Simulation summary

Task: estimate the DFT-PBEsol result for KCu₃MnS₄ (space group P4̄3m) (biaxially strained by +1.5% in the (001) plane).
Answer: net spin moment 0.33 μB/atom